DFT results

Hg7S5Se2 (R3m) by DFT (PBEsol) (remark: doubtful) → lattice thermal conductivity κL along c at room temperature 0.910 W m⁻¹ K⁻¹
tetragonal BIn2PSb2 (I-4m2, No. 119) by DFT (PBEsol) → atomic volume 25.5 Å³ per atom
hexagonal Ga4SSe3 (P63mc, No. 186) by rVV10 → atomic volume 24.9 Å³ per atom
monoclinic Ga2InN4Sc (C2/m, No. 12) by hybrid DFT (HSE06) → atomic volume 10.6 Å³ per atom